DFT results

When the reaction OH* + OctSH → C8H17S* + H2O (OctSH = 1-octanethiol) on a-HfO2 slab with 6.7 surface OH per nm² (2.39 nm² surface unit cell) is calculated with rev-vdW-DF2//r²SCAN+rVV10 (remark: r2SCAN+rVV10 missed its lab check on barriers; a lower path may exist; one patch of a glass that a learned potential made), the activation energy from the adsorbed state is 0.56 eV and the ΔETS (vs. separated reactants) is -0.71 eV. We ran r²SCAN+rVV10 on the reaction MoCl5 → MoCl4* + Cl* at a full inhibitor layer of butanethiol (bound by BuSH → C4H9S* + ½ H2; 5.3 per nm²) on (2×1)-O/W(110) with 1/2 ML of O at 3-fold sites (1.70 nm² surface unit cell) (remark: not checked against measurements; a higher saddle may lie on the way; an inhibitor lifts off the surface, over an unknown barrier; an unconfirmed saddle; includes a rearrangement of the surface; the adsorbed precursor is ionized, so this holds only at about one per cell; the inhibitors move aside, over an unknown barrier) and found that its activation energy from the adsorbed state is 2.11 eV. When the reaction [C2H3O2]* + Ru(EtCp)(NC4H4) → EtCp* + [C2H3O2]Ru(NC4H4)* (Ru(EtCp)(NC4H4) = (ethylcyclopentadienyl)(pyrrolyl)ruthenium) at a full inhibitor layer of acetic acid (bound by AcOH → C2H3O2* + ½ H2; 5.6 per nm²) on clean (100) surface of TiN (1.78 nm² surface unit cell) is calculated with r²SCAN+rVV10 (remark: not checked against measurements; from a constrained structure, not a true saddle; its electronic state is in doubt), the activation energy from the adsorbed state is 5.18 eV. We ran r²SCAN+rVV10 on the reaction MoO2(acac)* + H2 → MoHO2* + Hacac on amorphous TiO2 with 4.1 OH per nm² after the reaction O-H* + MoO2(acac)2 → O-MoO2(acac)* + Hacac (1.46 nm² surface unit cell) (remark: not checked against measurements; a higher saddle may lie on the way; one patch of a glass that a learned potential made; the precursor's own reaction is doubtful) and found that its activation energy from the adsorbed state is 1.62 eV and its ΔETS (vs. separated reactants) is 1.49 eV.